First-principles data

We ran GGA-PBEsol on Zn on the Pd site (Zn_Pd) (11-fold site) in tetragonal Pd5VAs [P4/mmm] (1 in 20) and found that its substitution energy E_sub is 0.74 eV.
When Ni substituting for Fe in FeB4 [Pnnm] (1 in 8) is calculated with MS-B86bl (remark: doubtful: it includes the strain energy of another functional's geometry), the substitution energy E_sub is 1.34 eV.
We ran HSE on Te on the Se site (TeSe) in rhombohedral Bi2PtSe [R-3m] (1 in 7) and found that its substitution energy E_sub is 0.23 eV.
We ran r2SCAN+rVV10 on Ni on the Co site (NiCo) in cubic Co6Zr2B [Fm-3m] (1 in 24) (remark: doubtful: it includes the strain energy of another functional's geometry) and found that its substitution energy E_sub is -0.26 eV.
We ran r2SCAN+rVV10 on Ga on the Te site (GaTe) (site 1 of 3) in alpha-As2Te3 (1 in 18) (remark: doubtful) and found that its substitution energy E_sub is 1.25 eV.
When Cd on the Cu site (CdCu) (next to 8 In and 2 Ni) in orthorhombic In8Cu2AgNi [C222] (1 in 6) is calculated with BEEF-vdW (remark: doubtful: it includes the strain energy of another functional's geometry), the substitution energy E_sub is 0.46 eV.
We ran r²SCAN on Au on the Mg site (AuMg) in orthorhombic CdMg2S2Se [Cmc21] (1 in 12) and found that its substitution energy E_sub is 4.35 eV.
We ran PET-OMAD-S (machine-learned potential) on Ti on the vanadium site (Ti_V) in trigonal VHf2N3 [P-3m1] (1 in 4) and found that its substitution energy E_sub is -1.58 eV.
We ran mBEEF on Sn on the Pb site (SnPb) in triclinic SbPbF7 [P-1] (1 in 4) (remark: doubtful: it includes the strain energy of another functional's geometry) and found that its substitution energy E_sub is 0.56 eV.
We ran r²SCAN on Cl on the O site (ClO) (site 1 of 3) in monoclinic RuO2 [C2/m] (1 in 24) and found that its substitution energy E_sub is 2.05 eV.
When Zn on the Ta site (ZnTa) in WC-type TaN (1 in 18) is calculated with GGA-PBEsol, the substitution energy E_sub is 4.18 eV.
We ran SOGGA on La on the Ra site (La_Ra) in tetragonal NbVRa2O6 [I4/mmm] (1 in 6) (remark: not the ground state; doubtful: it includes the strain energy of another functional's geometry) and found that its substitution energy E_sub is -0.98 eV.
When Ni on the Co site (NiCo) in tetragonal AuPd9Co2 [P4/mmm] (1 in 8) is calculated with PET-OMat-S (machine-learned potential), the substitution energy E_sub is -0.06 eV.
We ran r2SCAN+SOC on Te on the Se site (TeSe) (3-fold site) in rhombohedral Mo6SrSe8 [R-3] (1 in 16) (remark: doubtful: it includes the strain energy of another functional's geometry) and found that its substitution energy E_sub is 1.12 eV.
We ran HSE on Ni on the vanadium site (Ni_V) (7-fold site) in tetragonal V5S4 [I4/m] (1 in 15) and found that its substitution energy E_sub is 1.40 eV.
We ran r2SCAN+rVV10 on In on the Tl site (InTl) in rhombohedral ZrTl2Br6 [R-3] (1 in 8) and found that its substitution energy E_sub is 0.45 eV.